Calculated properties

At the DFT (r2SCAN) level, W9Nb2 (space group C2/m) shows a ⟨d⟩ from the W site to its 8 NNs of 2.763 Å.